Compound	Symmetry	Theory	Bulk modulus [GPa]	observed
Bi3GeVMoO12	P1	r2SCAN	74	-
orthorhombic BaLa4Cu4Au	#63	PBEsol	48	-
monoclinic InGa2AlO6	#12	PBEsol	142	-
hexagonal Mn2W3N5	#187	r2SCAN	279	-
monoclinic Hg2CdS3	#9	r2SCAN+rVV10	62	-
Ba4Zn4Ge19	R3c	r2SCAN	60	-
orthorhombic NiPd3AuCdAl3	#38	r2SCAN	149	-
tetragonal OsBeSi	#107	r2SCAN	255	-
rhombohedral silver indium sulfide (AgInS2)	#166	r2SCAN	77	AgInS2 (chalcopyrite, I-42d): bulk modulus 54.1 GPa
pyrochlore silver antimonate	-	r2SCAN	149	-
monoclinic Hf4Ta5Si6N18	#12	r2SCAN	121	-
CsY8Zr2Co2Ni6Bi8Te4	Pm	r2SCAN+rVV10	46	-
orthorhombic Mg3Hf4Co4Cu3Sb7	#44	r2SCAN	113	-
hexagonal Pd6Ge2Bi	#189	r2SCAN+rVV10	153	-
Co2MnSc6O12	I41/amd	r2SCAN+U+rVV10	166	-
rhombohedral iron orthosilicate (Fe2SiO4)	#148	r2SCAN+U	122	Fe2SiO4 (spinel, Fd-3m): bulk modulus 196 GPa (single crystal, static compression XRD)
monoclinic Sr7CrTa4V4O24	#7	r2SCAN+U	164	-
Na2H3IO6	R3	r2SCAN+rVV10	48	-
CdBeS2	I-42d	r2SCAN	77	-
orthorhombic lithium nickel vanadate (LiNiVO4)	#74	r2SCAN+U	139	-
tetragonal AcNbO4	#82	r2SCAN+rVV10	110	-
Cs2AgTaTe4	Fddd	r2SCAN	13	-
Sc3Mn18Sn19	P6/mmm	r2SCAN	56	-
ScMnP	P-62m	r2SCAN	115	-